Simulation summary

crystal	symmetry	system	theory	remark	result
BaSr2Sn3O9	P-3m1	-	PBE	-	volume 14.0 A^3/atom
HfNF	F-43m	-	PBEsol	-	a-axis length 5.126 Å; mass density 10.43 g/cm³; average nearest-neighbour interatomic distance 2.220 Å; minimum interatomic distance 2.220 Å
Mg3ZnS4	P-43m	-	PBE	-	volume 22.3 A^3/atom
TiAlC2	R-3m	(10-10) surface plane, 4.4 Å thick	PBE	-	average nearest-neighbour interatomic distance 1.871 Å; film thickness measured between the outermost atomic centers 3.798 Å; minimum interatomic distance 1.418 Å
YNbPd	-	(110) thin film, ~9 Å thick	vdW-DF-cx	-	mean density of states in a window of roughly ±0.2 eV centred on EF 1.068 states/eV per atom
WSSe	P-3m1	sheet, 2 layers	PBE+D3(BJ)	doubtful	IP 4.31 eV
Mo2S3Se	P2/m	nanosheet, 1L	LDA	-	effective mass of electrons 0.53 m_e
InAlO3	R3c	-	PW91	-	E_f -2.26 eV/atom
SnSi2Ge3	P3m1	-	PBEsol	-	E_f 0.07 eV/atom
Ni2GeSi	P21/m	-	PBE	-	a-axis length 5.292 Å; unit-cell edge length b 3.406 Å; unit-cell edge length c 5.769 Å; mass density 6.966 g/cm³; average nearest-neighbour interatomic distance 2.317 Å; β (conventional cell) 90.03 °
ZrV2W3Si3	Amm2	-	r²SCAN	-	mean density of states in a window of roughly ±0.4 eV centred on EF 0.539 states/eV per atom; formation energy referenced to the P-62m phases of ZrWSi and VWSi 37.40 meV atom⁻¹
TaWSi4	C2/m	neutral vacant tantalum site, 36-atom host supercell	r²SCAN	-	mean density of states in a window of roughly ±0.4 eV centred on EF 0.273 states/eV per atom
SbP2	P21/m	-	PBE+D3(BJ)	-	calculated band gap Eg 0.00 eV
Hf2TiN3	C2/m	(100) surface, 13.2 Å film	PBEsol	-	average nearest-neighbour interatomic distance 2.142 Å; film thickness measured between the outermost atomic centers 11.12 Å; minimum interatomic distance 2.046 Å
WMo3S8	Pmm2	phosphorus-for-sulfur substitution (site 3 of 4), 1 of 16 replaced	PET-OMAD-S+D3(BJ) (machine-learned potential)	-	substitution energy 1.54 eV
Hf6NiSb2	P31m	neutral vacant hafnium site (14-fold site), 27-atom cell, μi = μi(pure element)	r²SCAN	doubtful: it includes the strain energy of another functional's geometry	ΔEf 3.15 eV